Calculated properties

When NbNi2Al (space group P4/mmm) (on the lattice of NbPd2Al) is calculated with r²SCAN, the resistivity times mean free path, ρλ (in the basal plane) is 7.105 10⁻¹⁶ Ω m² and the resistivity times mean free path, ρλ (along c) is 12.32 10⁻¹⁶ Ω m².
We ran DFT-LDA on ScRh2PtB (space group P4/mmm) and found that its density of states within about 0.2 eV of the Fermi level is 0.054 states/eV per atom.